Computed values

Q: What does r²SCAN give for ordered AlP0.5As0.25Sb0.25 (space group I-42m)?
A: The ΔEf is -0.55 eV per atom.

Task: estimate the PET-OMat-S (machine-learned potential) result for Ca6AgAuIn4 (space group I4/mmm) (remark: doubtful: it relaxed to a cell whose proportions differ from the given one's by over 8%).
Answer: ΔEf -0.51 eV per atom

Task: estimate the r²SCAN result for NiPbO3 (space group R-3).
Answer: ΔEf -1.06 eV per atom

Task: estimate the PBEsol result for CsKSn2O3 (space group C2).
Answer: ΔEf -1.46 eV per atom

Task: estimate the PET-OMat-S (machine-learned potential) result for KAlSbH (space group R3m).
Answer: ΔEf -0.34 eV per atom

Task: estimate the vdW-DF3-opt1 result for Ru4Zn2GaGe (space group P4/mmm) (remark: doubtful: it includes the strain energy of another functional's geometry).
Answer: ΔEf -0.10 eV per atom

Q: What does PBEsol give for ZrGaAl2 (space group I4/mmm)?
A: The ΔEf is -0.52 eV per atom.

Task: estimate the HSE06 result for TaRh2Cu (space group Fm-3m).
Answer: ΔEf -0.63 eV per atom

Q: What does RPA@r²SCAN give for NaSrSCl (space group R3m)?
A: The ΔEf is -2.24 eV per atom.

Q: What does PBEsol give for Y2ScInN4 (space group P4/mmm)?
A: The ΔEf is -1.32 eV per atom.

Task: estimate the r²SCAN result for Cs2TiBr5I (space group I4mm).
Answer: ΔEf -1.81 eV per atom

Q: What does rSCAN give for VAl (space group Pmma) (remark: doubtful: it includes the strain energy of another functional's geometry)?
A: The ΔEf is -0.26 eV per atom.

Q: What does PBEsol give for CsVTe3 (space group C2221)?
A: The ΔEf is -0.57 eV per atom.

Task: estimate the PBEsol result for ordered Ta2.5Nb0.5Rh (space group P-4m2).
Answer: ΔEf -0.32 eV per atom

Task: estimate the HSE06 result for NaGaSiO4 (space group I-4).
Answer: ΔEf -2.43 eV per atom

Task: estimate the MS1 result for HfNb2Si6 (space group C222).
Answer: ΔEf -0.40 eV per atom

Task: estimate the optB88-vdW result for TiZrTaSe6 (space group P3m1) (remark: doubtful: it includes the strain energy of another functional's geometry).
Answer: ΔEf -1.13 eV per atom

Q: What does LDA give for Sr3Lu4O9 (space group R32) (remark: doubtful: it includes the strain energy of another functional's geometry)?
A: The ΔEf is -3.58 eV per atom.

Q: What does MS0 give for Ti2HfMo2 (space group R-3m) (remark: doubtful: it includes the strain energy of another functional's geometry)?
A: The ΔEf is -0.10 eV per atom.

Q: What does r²SCAN give for CaZnO2 (space group I41/amd)?
A: The ΔEf is -2.37 eV per atom.

Task: estimate the MS2 result for Al2NP (space group Pmn21).
Answer: ΔEf -0.87 eV per atom

Task: estimate the MACE-MPA-0 (machine-learned potential) result for HfFeIrAl (space group F-43m).
Answer: ΔEf -0.70 eV per atom

Q: What does PBEsol give for Ag3AuTe2 (space group R32)?
A: The ΔEf is 0.07 eV per atom.

Q: What does LDA give for GeTe3 (space group P4/mmm)?
A: The ΔEf is 0.04 eV per atom.

Task: estimate the PET-OMAD-S (machine-learned potential) result for KNaS (space group Pnma).
Answer: ΔEf -0.87 eV per atom

Task: estimate the LDA result for CsBC (space group P-6m2).
Answer: ΔEf 0.60 eV per atom

Q: What does PBEsol+D3 give for arsenic sulfoiodide (space group P21/m)?
A: The ΔEf is -0.47 eV per atom.

Q: What does WC give for ordered Sr0.5Ca0.5Al (space group Amm2) (remark: doubtful: it includes the strain energy of another functional's geometry)?
A: The ΔEf is -0.20 eV per atom.

Task: estimate the PET-OMat-S (machine-learned potential) result for In2TeSeH2 (space group P-6m2).
Answer: ΔEf 0.18 eV per atom

Q: What does PBEsol give for Mg2Be3S2Se3 (space group R3m)?
A: The ΔEf is -0.98 eV per atom.

Q: What does HSE06+D3(BJ) give for AuSH (space group P-1)?
A: The ΔEf is 0.00 eV per atom.

Q: What does MS1 give for ZrMo2AlN4 (space group P3m1) (remark: doubtful: it includes the strain energy of another functional's geometry)?
A: The ΔEf is -0.58 eV per atom.